Calculated properties

Within DFT-r2SCAN, Y2Ru2Zn2C [C2/m] is found to have a mean interband ε2 from 800 to 2500 nm of 33.
RhAuAl2 [P4/mmm, no. 123] was studied in DFT-r2SCAN, where its width of hyperbolic range equals 0.00 eV and its mean interband ε2 from 800 to 2500 nm equals 29.